First-principles data

Calculations on Cs2HgTe (space group Fm-3m) with GGA-PBEsol yield a K0 of 14 GPa.
With GGA-PBE, we obtain for NaLaHf2O6 (space group P4/mmm, #123) a K0 of 168 GPa.